Computed values

According to B1WC, monoclinic Na2LaYTe4 in P2/m, #10 has a theoretical band gap Eg of 2.01 eV. According to DFT-r2SCAN, a thin (001)-oriented layer of TaRh (thickness ≈ 11 Å, indexed as {0001} in the underlying hexagonal cell, Ir substituted for the outermost Rh) has an electron work function of 4.49 eV. At the r2SCAN+rVV10 level, monoclinic Ag2Sn3Se8 in C2/m, #12 shows a formation energy of -0.25 eV atom⁻¹. At the DFT-PBEsol level, a (010)-oriented monoclinic ZrTiN surface in C2/m, #12 (film 9.5 angstroms in thickness) shows an E_surf of 2.44 J m⁻².